First-principles data

DFT (r2SCAN) predicts that tetragonal RhMnSb (P4/nmm) has an enthalpy of formation of -0.41 eV/atom.

In experiments on V2O5 (Pmmn), the electron affinity is 6.46 eV. HSE06, with the vacuum from r2SCAN+rVV10 gives the (100) face of β-V2O5 an ionization energy (HSE06) of 9.73 eV and an EA (HSE06) of 6.84 eV.